Simulation summary

- α-cristobalite O2Si(100) surface (No. 92), 5.0 Å thick film: HSE06@PBE CBM depth below vacuum 2.29 eV [experimental value: O2Si (amorphous): electron affinity = 0.9 eV (300 K, approximate)]
- CLi2Sr2Te(100) surface (No. 31), 4.1 Å thick film: PBE+D3(BJ) CBM depth below vacuum 0.84 eV
- AlHO2 (No. 36), 2D sheet, layer count 2: PBE+D3 CBM depth below vacuum 0.95 eV
- BrCl5GeHg, 2D sheet: LDA (remark: doubtful) CBM depth below vacuum 5.23 eV